First-principles data

When In2Al3As3Sb2 (Imm2) is calculated with PET-OMat-S (machine-learned potential), the lowest optical phonon at the zone centre (negative if imaginary) is 36.58 cm⁻¹, the mean lattice thermal conductivity at 300 K is 9.267 W/(m K) and the mean lattice thermal conductivity at 300 K with a single isotope of each element is 9.318 W/(m K).
We ran DFT-r2SCAN on WC-type tantalum nitride and found that its lowest optical phonon at the zone centre (negative if imaginary) is 529.9 cm⁻¹.
We ran DFT-r2SCAN on CdHg4SSe4 (I-4m2) and found that its lowest optical phonon at the zone centre (negative if imaginary) is 15.93 cm⁻¹.
We ran GFN1-xTB (tight binding) on BeSe (P4/nmm) (+1% uniaxial strain along [100], other dimensions held) and found that its lowest optical phonon at the zone centre (negative if imaginary) is 102.9 cm⁻¹.
We ran PET-OMAD-S (machine-learned potential) on In5GaS8 (I-4) (+2% uniaxial strain along [110], other dimensions held) and found that its lowest optical phonon at the zone centre (negative if imaginary) is 32.80 cm⁻¹.
When Sc2PbS4 (R-3m) is calculated with rVV10, the lowest optical phonon at the zone centre (negative if imaginary) is 15.20 cm⁻¹.
When Nb2GeC MAX phase (P63/mmc) is calculated with optB88-vdW, the lowest optical phonon at the zone centre (negative if imaginary) is 109.3 cm⁻¹.
We ran DFT-PBEsol on NaYSeTe (I212121) and found that its lowest optical phonon at the zone centre (negative if imaginary) is 52.01 cm⁻¹, its mean electronic relative permittivity is 6.285 and its long-wavelength refractive index (mean over directions) is 2.507.